Calculated properties

Q: What does ωB97M-V/SMD//B3LYP-D4 give for the second transition state in the aqueous cleavage of the Si-C bond of SiF3-CH2NH2 (a cluster model of a low-k film, as made or after a plasma) by OH⁻ (3 further explicit waters, etchant at 1 mol/L, associative path; at this point: Si-O forms and H transfer)?
A: The Wiberg index of the scissile Si–C bond to the leaving group is 0.69, the IAO charge on the central Si atom is 1.88 e, the IAO charge on the leaving C is -0.57 e and the Wiberg bond index of the forming Si–O bond is 0.14.

Task: estimate the ωB97M-V/SMD//B3LYP-D4 result for the intermediate in the aqueous cleavage of the Si-C bond of SiF3-CH2F (a cluster model of a low-k film, as made or after a plasma) by HF (3 further explicit waters, etchant at 1 mol/L, associative path; at this point: adduct).
Answer: Wiberg index of the scissile Si–C bond to the leaving group 0.69, IAO charge on the central Si atom 1.88 e, IAO charge on the leaving C -0.37 e and Si–O Wiberg index for the newly created bond 0.33